With HSE06, we obtain for interstitial In near the interface of amorphous Al2O3 on amorphous InGaZn4O7 (4.6 Å into the amorphous Al2O3 from interface 1, bonded to 5 O at charge +3, bonded to 1 Al + 3 O at charge +1) (remark: one site in one model; one charge is only metastable; includes a wider rearrangement of the stack; not converged with the cell's size; this method missed its lab check) a defect level (+3/+2) above EV of a-InGaZn4O7 of 3.57 eV, a (+3/+2) charge transition level below the CBM of amorphous InGaZn4O7 of -1.09 eV, a defect level (+3/+2) above EV of a-Al2O3 of 3.68 eV, a (+3/+2) charge transition level below the CBM of amorphous Al2O3 of 1.76 eV, a defect level (+3/+1) above EV of a-InGaZn4O7 of 2.85 eV and a (+3/+1) charge transition level below the CBM of amorphous InGaZn4O7 of -0.38 eV.
With rev-vdW-DF2, we obtain for the reaction Al(N(CH3)2)(Cp)* → Al(Cp)* + N(CH3)2* on Al/Cu-terminated η2-CuAl(001) (axes b < c < a) (remark: this method puts whole depositions too far uphill) a reaction energy for separately adsorbed reactants and products of 0.59 eV.
With PBEsol, we obtain for diffusion of the pair of substitutional Cu and a vacancy on Ni sites along the Σ9 (221)[1-10] symmetric tilt grain boundary in CsCl-type NiAl (remark: not checked against measurements) a defect segregation energy, E_seg, from the NiAl bulk to the boundary (negative for attraction) of -0.56 eV.
With optB88-vdW on rev-vdW-DF2 geometries, we obtain for an ordered monolayer of the thiol C18H38S (R-SH → RS* + ½ H2, R = octadecyl) on tetragonal W2N of β-Mo2N type, bare (001) surface (grafting density 3.64 molecules/nm², 2 per simulation cell) (remark: this kind of calculation missed its lab check; such changes were mostly too negative; noisy by about 0.05 eV) a work function shift ΔΦ on coating of -0.65 eV.